Task: estimate the r2SCAN-D4//ωB97X-D3(BJ) result for gaseous Ni(SiHCl2)Cp (remark: a ground state's spin is unsure).
Answer: spin-state energy of the triplet with respect to the singlet 27.9 kJ mol⁻¹